formula & case & method & remark & final-state energy, E$_{FS}$, with the bare neutral site and HCl in the gas phase as the energy zero [eV] \\
\hline
regular near-interface Si-N bond for nitrided SiO$_2$ on polar-face 4H-SiC & 0.3 Å into the amorphous SiO2 from interface 1, the Si face, (0001), of 4H-SiC against nitrided SiO2, total charge 0, reaction: among the atoms of Si-N + HCl, a step that breaks Si-C and Cl-H and forms Si-Cl, Si-C and N-H & RPBE & one path at one site in one model; not checked against measurements & 1.35 \\